We ran LAK on r²SCAN geometries on an O atom (bonded to 2 In and 2 Zn; 3.42 Å from the defect) at an O vacancy (charge 0; the missing O was bonded to 2 In and 1 Ga; nearest metals Ga at 1.7 Å, In at 1.9 Å, In at 2.7 Å, In at 3.5 Å and In at 3.6 Å) in amorphous InGaZnO$_4$ (a-InGaZnO$_4$) (remark: such values missed their lab check; a learned potential made the glass) and found that its oxygen-17 quadrupolar coupling C_Q is -3.08 MHz.